Computed values

MgZrO<sub>3</sub> [R3c, No. 161] by Boltzmann equation in the hybrid HSE06 => κ<sub>C</sub>/(κ<sub>P</sub> + κ<sub>C</sub>) at room temperature (phonon BTE, HSE06) 3.72 %, ratio of maximum to minimum directional lattice thermal conductivity at room temperature from the Boltzmann transport equation with HSE06 1.12, lattice contribution to the thermal conductivity at room temperature, minimized over direction (Boltzmann equation, HSE06 hybrid functional) 9.90 W m⁻¹ K⁻¹, mean relative phonon linewidth at room temperature (BTE, HSE06) 1.57 %, direction-averaged lattice thermal conductivity κ<sub>lat</sub> at room temperature from the HSE06 phonon BTE 10.31 W m⁻¹ K⁻¹, κ<sub>l</sub>,avg (HSE06, T = 300 K, grain size 20 nm) 3.87 W m⁻¹ K⁻¹
Ba2HfS4 [I4/mmm], (001) surface by r2SCAN meta-GGA => E<sub>vac</sub> − E<sub>VBM</sub> 4.67 eV
SrCuSbOSe2 [P21/m], (100) surface by r²SCAN+rVV10 => surface energy per unit area 0.51 J m-2
tetragonal TaNi<sub>3</sub> by Ziman's formula (on r²SCAN's electron-phonon coupling, with PBEsol's spin-orbit correction) => phonon-limited TCR at room temperature 0.374 % per K
PbZn<sub>2</sub>SiN<sub>4</sub>(010) [Pmn2<sub>1</sub>, No. 31] by r2SCAN meta-GGA => E<sub>vac</sub> − E<sub>VBM</sub> 5.45 eV
Sc<sub>2</sub>(CN<sub>2</sub>)<sub>3</sub> [R-3c, No. 167] by Boltzmann equation in r²SCAN => r2SCAN BTE coherent share of κ<sub>lat</sub> at room temperature 9.97 %, r2SCAN Boltzmann-transport lattice thermal conductivity anisotropy (highest/lowest direction) at room temperature 1.56, 300 K lattice thermal conductivity (LTC) in the lowest-κ direction from r2SCAN Boltzmann transport calculations 4.11 W m⁻¹ K⁻¹, mean phonon Γ/ω at room temperature (r2SCAN BTE) 2.20 %, κ<sub>l</sub>,avg at room temperature (r²SCAN) 4.89 W m⁻¹ K⁻¹
pyrite-type SnN<sub>2</sub> by r²SCAN+rVV10 => calculated density 7.44 g/cm³, decomposition energy ΔE<sub>d</sub> (compound minus competing phases) 269 meV/atom, atomisation energy per atom 4.09 eV per atom
SrCu<sub>3</sub>Sn<sub>4</sub>O<sub>12</sub> [Im-3, No. 204] by r²SCAN+U => bulk modulus 199 GPa